| compound | theory | remark | result |
|---|---|---|---|
| crystalline HfScN2 electrode on a-HfO2 | r²SCAN | a learned potential made the glass; this method failed its lab check | metal gate effective work function 3.363 eV |
| delafossite PtCoO2(0001)/monoclinic ScTaO4(110) interface | r2SCAN+rVV10 with HSE06 band edges | this method failed a lab check: a barrier's change between two metals on one substrate | φBn 2.08 eV; φBp 3.71 eV |
| Ta3Lu electrode on a-HfO2 | r²SCAN | a learned potential made the glass | metal work function after separation from the dielectric 3.268 eV; unrelaxed W_sep 3.752 J m-2 |
| hexagonal Nb2AlC(0001)/trigonal Ge2Sb2Te5(0001) junction | r2SCAN+rVV10 | this method failed a lab check: work of separation | work of interfacial separation 2.56 J m-2 |
| GaP1−xSbx (x = 0.125)/GaAs1−xPx (x = 0.125) heterojunction (substrate: GaAs(001)) | HSE06 + spin-orbit coupling | - | Ec(second layer) - Ec(first layer) -0.076 eV; Ev(first layer) - Ev(second layer) -0.025 eV; calculated band gap Eg of the first layer 1.502 eV; calculated band gap Eg of the second layer 1.401 eV |
| hexagonal Nd(0001)/orthorhombic AlTaO4(010) junction | r2SCAN+rVV10 | this method failed a lab check: work of separation | work of interfacial separation 1.77 J m-2 |
| Sb(0001) deposited on Si2N2O(010) | r2SCAN+rVV10 with HSE06 band edges | - | φBn 4.14 eV |
| Ge/Si1−xGex (x = 0.5625) heterojunction (substrate: Ge(001)) | HSE06 + spin-orbit coupling | - | Ec(second layer) - Ec(first layer) -0.274 eV; Ev(first layer) - Ev(second layer) 0.258 eV; calculated band gap Eg of the first layer 0.716 eV; calculated band gap Eg of the second layer 0.699 eV |
| hexagonal Pd2Si(10-10)/cubic AcH2(111) junction | r2SCAN+rVV10 | - | work of interfacial separation 2.12 J m-2; shortest distance across the interface 1.76 Å; contact potential difference V_CPD 2.43 eV |
| c-BN(110) covered by Zr2Rh | r²SCAN | - | specific interfacial energy 2.57 J m-2 |
| GaN(000-1) covered by CuAl | r2SCAN with HSE06 band edges | this method failed its lab check | φBn 1.07 eV; φBp 2.09 eV |
| film of tetragonal ZnGeAs2(100) on tetragonal ZnSiAs2(100), lattice match 3 | r2SCAN+rVV10 | not checked against measurements | Ev(film) - Ev(substrate) 0.22 eV; Ec(film) - Ec(substrate) -0.51 eV |
| AlxGa1−xSb (x = 0.3125)/InxGa1−xSb (x = 0.125) heterojunction (substrate: GaSb(001)) | HSE06 + spin-orbit coupling | - | Ec(second layer) - Ec(first layer) -0.347 eV; Ev(first layer) - Ev(second layer) -0.183 eV; calculated band gap Eg of the first layer 0.984 eV; calculated band gap Eg of the second layer 0.453 eV |
| a-Hf0.9Al0.1O1.95/Si gate stack | r2SCAN with hybrid band edges | a learned potential made the glass; this method failed its lab check | Ec(insulator) - Ec(semiconductor) 1.176 eV; Ev(semiconductor) - Ev(insulator) 3.774 eV |
| PbZrO3/SrSnO3 heterojunction (substrate: PrScO3(001)) | a dielectric-dependent hybrid + spin-orbit coupling | - | Ev(first layer) - Ev(second layer) 1.472 eV; calculated band gap Eg of the first layer 3.365 eV; calculated band gap Eg of the second layer 4.331 eV |
| cubic LaMg(111)/hexagonal WS2(0001) junction | r2SCAN+rVV10 | this method failed a lab check: work of separation | work of interfacial separation 1.06 J m-2 |